Crystal; Symmetry; System; Theory; Surface energy σ [J m⁻²]
monoclinic AlZn₂O₂N; Cc, monoclinic; (010) face; r²SCAN; 1.50